Computed values

## cubic Pd3Al7 intermetallic (space group Im-3m)
DFT (PBEsol) results
V/N: 16.5 Å3/atom

## tetragonal TiAu4Zn3 intermetallic (space group I4/mmm)
DFT (PBEsol) results
V/N: 15.7 Å3/atom

## Hf2TaNbCr8 (space group P-4m2)
hybrid DFT (HSE06) results
V/N: 13.9 Å3/atom

## trigonal Hg6S4SeTe (space group P3m1)
DFT (r2SCAN) results
V/N: 28.2 Å3/atom

## monoclinic chromium tantalum carbide Cr2Ta2C3 (space group C2/m)
DFT (PBEsol) results
V/N: 10.7 Å3/atom

## V4ZnSnC2 (space group P-6m2)
DFT (r2SCAN) results
V/N: 12.6 Å3/atom

## Mn2AlZn (space group P4/mmm)
PET-OMat-S (machine-learned potential) results
V/N: 13.2 Å3/atom

## orthorhombic gold indium antimonide Au4InSb3 (space group Cmmm), -0.75% isotropic strain within the (010) plane
MACE-MPA-0 (machine-learned potential) results
V/N: 23.6 Å3/atom